Computed values

crystal  space group  case  method  remark  surface energy γ [J/m^2]  experiment
AlB2P2Sb  P3m1  (11-20) face, 3.6 Å film  SevenNet-0 (machine-learned potential)  -  0.5  -
hexagonal gallium(III) phosphide  -  (10-10) face, 6.7 Å film  r²SCAN  doubtful: it includes the strain energy of another functional's geometry  0.8  GaP (F-43m): surface energy = 2 J/m² (single crystal, (111) face, indentation bend fracture)
CuTe  Fm-3m  (110) surface, 9.5 Å film  PET-MAD-S 1.6 (machine-learned potential)  -  0.5  -
titanium diantimonide  I4/mcm  (101) face, 6.5 Å film  GGA-PBEsol  -  1.1  -
ordered Zr0.5Ti0.5Ge0.5Si1.5  C2  (100) face, 8.7 Å film  GGA-PBE  doubtful: it includes the strain energy of another functional's geometry  1.5  -
InGaAlN3  Cm  (010) face, 9.7 Å film  PBE+D3(BJ)  doubtful: it includes the strain energy of another functional's geometry  2.0  -
ordered In0.4Ga0.6P0.2As0.8  I-4m2  (100) face, 8.2 Å film  TPSS  doubtful: it includes the strain energy of another functional's geometry  0.5  -
Pt2Sn3  P63/mmc  (0001) face, 19.5 Å film  LDA  doubtful: it includes the strain energy of another functional's geometry  1.0  -